According to PBEsol, a neutral Ge vacancy in α-quartz GeO2 (space group P3221) (27-atom cell) (remark: doubtful) has a maximum site-projected spin moment of 0.618 Bohr magnetons.
According to HSE06, a neutral Si-on-Ge antisite (site 5 of 7) in Ge7Si (space group Pmn21) (32-atom cell) has a calculated largest spacing between adjacent energy levels near the Fermi level of 0.595 eV and a calculated E_LUMO − E_HOMO of 0.595 eV.
According to PBEsol, chlorine at the sulfur position (site 3 of 3) in ordered MgS0.75Te0.25 (space group P3m1, trigonal) (16.7% Cl) (remark: doubtful) has a total magnetic moment per cell of 0.224 Bohr magnetons and a maximum site-projected spin moment of 0.027 Bohr magnetons.
According to r2SCAN, a sheet of Al5GaSe6 (remark: doubtful) has a CBM depth below vacuum of 3.59 eV.
According to SCAN, the neutral indium vacancy (site 2 of 4) in ordered In0.8Al0.2As (space group Cm, monoclinic) (30-atom cell) has a calculated E_LUMO − E_HOMO of 0.000 eV.
According to MACE-MPA-0 (machine-learned potential), sulfur at the selenium position (next to 2 Hf and 1 Ta) in HfTaSe2Te2 (space group Pm, monoclinic) (1 in 8) (remark: doubtful: it includes the strain energy of another functional's geometry) has a ΔE_sub of -0.36 eV.
According to r²SCAN+rVV10, the (010) surface of In2BrI (space group Amm2) (9.3 Å film) has a calculated Eg (direct) of 1.570 eV.
At the PBE level, a neutral Ta vacancy in TaSbO5 (space group C2/m) (28-atom cell) (remark: doubtful: the moment doesn't fit the electron count, so bands are partly filled on this k-mesh) shows a total magnetic moment per cell of 4.867 Bohr magnetons and a maximum site-projected spin moment of 0.840 Bohr magnetons.
At the PBEsol level, cubic Laves phase HfZn2 shows a density of states within about 0.4 eV of the Fermi energy of 0.924 states/eV per atom.
According to PBEsol, the neutral zirconium vacancy (4-fold site) in HfZr2TiO8 (space group I-4, tetragonal) (24-atom cell, from the pure elements) has an E_form of 16.79 eV.
According to RPBE, boron at the tin position (next to 1 C) in Sn2CGe (space group Cm, monoclinic) (1 in 18) (remark: doubtful: it includes the strain energy of another functional's geometry) has a ΔE_sub of 0.21 eV.
According to PBE, beta-BaCu2S2 has a calculated largest spacing between adjacent energy levels near the Fermi level of 0.536 eV and a calculated E_LUMO − E_HOMO of 0.536 eV. Experiment gives BaCu2S2 (phase not stated) a band gap of 2.3 eV.